HgF₂ (100) with a cubic CdSe (100) overlayer; r²SCAN+rVV10; work of separation 1.76 J m⁻²; minimum atom–atom distance between film and substrate 2.15 angstrom; interface dipole Δ -0.420 eV
Y₂SiO₅ (20-1) with a Nb₃B₂ (110) overlayer; r²SCAN+rVV10 (remark: this method failed a lab check: work of separation); work of separation 1.78 J m⁻²
GdTaO₄ (11-1)/SiO₂ (001) [I-42d]; r²SCAN+rVV10 with HSE06 band edges (remark: 4f levels left out); Ev(GdTaO₄) - Ev(SiO₂) 0.668 eV; Ec(GdTaO₄) - Ec(SiO₂) -1.56 eV
CaIn₂P₂ (0001) with a NbP (101) overlayer, fit 2; r²SCAN+rVV10; minimum atom–atom distance between film and substrate 2.54 angstrom; interface dipole Δ -0.118 eV
bilayer with CaI₂ on top of PtSTe; HSE06 with r²SCAN's spin-orbit shift; calculated band gap Eg of PtSTe 1.23 eV; calculated band gap Eg of CaI₂ 4.65 eV
AgAlTe₂ (110) with a NiAl (110) overlayer, fit 2; r²SCAN+rVV10; minimum atom–atom distance between film and substrate 2.38 angstrom; interface dipole Δ 0.485 eV
P-3m1 BaMg2Bi2(10-11) on C2/c LiTa3O8(010); r²SCAN+rVV10 with HSE06 band edges; Ev(BaMg₂Bi₂) - Ev(LiTa₃O₈) 4.73 eV; Ec(BaMg₂Bi₂) - Ec(LiTa₃O₈) 0.391 eV
Pnma Ru2Si(001) on P63/mmc Ru(10-10); r²SCAN+rVV10; work of separation 4.61 J m⁻²; minimum atom–atom distance between film and substrate 2.32 angstrom; Φ(Ru₂Si) − Φ(Ru) -0.126 eV